reaction of [Sn(OH)4(H2O)2] with C2H4O2 in water to give [Sn(C2H3O2)(OH)3(H2O)2] and H2O, ligand, in any protonation state: acetate; r2SCAN-D4/SMD//B3LYP-D4 with 12 explicit outer waters (remark: not checked against measurements, and ωB97M-V/SMD's mean absolute error on binding constants is 1.8 log units); log K at 25 °C: 3.2
clean Ru(0001), reaction [C5H6O2]H* + Hf(NEtMe)4 → [C5H6O2]Hf(NEtMe)3* + HNEtMe (Hf(NEtMe)4 = tetrakis(ethylmethylamido)hafnium) at a full inhibitor layer of acetylacetone (enol) (bound by Hacac → C5H7O2* + ½ H2; 2.5 per nm²), less one molecule per cell,, supercell area of 1.57 nm²; optB88-vdW//r2SCAN+rVV10 (remark: not checked against measurements); transition-state energy relative to the separated reactants: -1.23 eV; activation barrier relative to the adsorbed state: 0.23 eV; reaction energy to the adsorbed products, relative to the separated reactants: -2.13 eV; reaction energy between isolated reactants and isolated products: -1.75 eV